Calculated properties

1. monoclinic HfO2 in P21/c, Mg on Hf's site next to N on O's site, in its lowest form at each charge: HSE06 hybrid DFT (remark: the supercell may bias an open shell's anisotropy; not checked against measurements) change in formation energy at a hydrostatic volume change of -1.5% (charge 0) 24 meV, change in formation energy at a hydrostatic volume change of +1.5% (charge 0) -5 meV, change in formation energy at -2% biaxial strain in the (001) plane (charge 0) -19 meV, change in formation energy at +2% biaxial strain in the (001) plane (charge 0) -60 meV, change in formation energy at -1% strain under uniaxial stress along [100] (charge 0) 39 meV, change in formation energy at +1% strain under uniaxial stress along [100] (charge 0) -37 meV
2. 4H-SiC in P63mc, interstitial Co, in its lowest form at each charge: HSE06 hybrid DFT (remark: not checked against measurements) change in formation energy at a hydrostatic volume change of -1.5% (charge -1, Fermi level at the valence band top) 171 meV, change in formation energy at a hydrostatic volume change of +1.5% (charge -1, Fermi level at the valence band top) -162 meV, change in formation energy at -2% biaxial strain in the (001) plane (charge -1, Fermi level at the valence band top) 318 meV, change in formation energy at +2% biaxial strain in the (001) plane (charge -1, Fermi level at the valence band top) -476 meV, change in formation energy at -1% strain under uniaxial stress along [100] (charge -1, Fermi level at the valence band top) 9 meV, change in formation energy at +1% strain under uniaxial stress along [100] (charge -1, Fermi level at the valence band top) -115 meV